Computed values

According to r²SCAN, Mo2NbTaC2N2 (space group P3m1, no. 156) has a resistivity at 300 K of 45.1 μΩ cm.

According to r²SCAN, Cu2In3Al intermetallic (space group P-4m2, no. 115) has a resistivity at 300 K of 5.5 μΩ cm.

At the r²SCAN level, SrCu9Au4 (space group I4/mcm) shows a resistivity at 300 K of 9.8 μΩ cm.

At the PBEsol level, CaAg6 intermetallic (space group I4/mmm, no. 139) shows a resistivity at 300 K of 5.8 μΩ cm.

At the r²SCAN level, potassium magnesium boride (KMgB4) (space group P6/mmm, no. 191) shows a resistivity at 300 K of 16.4 μΩ cm.

According to r²SCAN, titanium vanadium osmium boride (TiVOs6B16) (space group R3m, no. 160) has a resistivity at 300 K of 46.5 μΩ cm.

At the r²SCAN level, magnesium rhodium germanide (MgRhGe) (space group P4/nmm, no. 129) shows a resistivity at 300 K of 25.4 μΩ cm.

Experimentally, AlTi2N (P63/mmc) has a resistivity of 25 μΩ cm (ceramic). At the PBEsol level, MAX-phase AlTi2N shows a resistivity at 300 K of 17.9 μΩ cm.

According to r²SCAN, SmPd4Au5 intermetallic (space group P4/m, no. 83) has a resistivity at 300 K of 14.6 μΩ cm.

At the r²SCAN level, VTi3B4CO (space group R3m, no. 160) shows a resistivity at 300 K of 32.1 μΩ cm.

According to r²SCAN, scandium nitride (Sc3N2) (space group P-3m1, no. 164) has a resistivity at 300 K of 20.8 μΩ cm.

According to r²SCAN, scandium titanium nitride (Sc6Ti2N7) (space group Fm-3m, no. 225) has a resistivity at 300 K of 30.9 μΩ cm.

According to r²SCAN, Ti2LuB4C (space group R-3m, no. 166) has a resistivity at 300 K of 9.8 μΩ cm.

According to r²SCAN, Sc3ZnAl7Ge (space group Pmmm) has a resistivity at 300 K of 10.6 μΩ cm.

According to r²SCAN, lanthanum indium sulfide (La5InS4) (space group I4/m, no. 87) has a resistivity at 300 K of 42.4 μΩ cm.

According to r²SCAN, AgAuZn2 intermetallic (space group Fm-3m, no. 225) has a resistivity at 300 K of 6.6 μΩ cm.